Simulation summary

Ta [Im-3m] (under equibiaxial tensile strain in the (100) plane, relaxed along the normal) was studied in r2SCAN, where its Ta–Ta bond length (most elongated bond, biaxial strain ε = 4%) equals 3.435 angstrom, its Ta–Ta bond length (most elongated bond, biaxial strain ε = 5%) equals 3.468 angstrom, its Ta–Ta bond length (most elongated bond, biaxial strain ε = 6%) equals 3.501 angstrom, its Ta–Ta bond length (most elongated bond, biaxial strain ε = 8%) equals 3.567 angstrom, its Ta–Ta bond length (most elongated bond, biaxial strain ε = 10%) equals 3.633 angstrom and its Ta–Ta bond length (most elongated bond, biaxial strain ε = 12%) equals 3.699 angstrom.